According to DFT-r2SCAN, Fe3Pd4 (C2/m) has a total magnetic moment per atom of 1.5 μB/atom.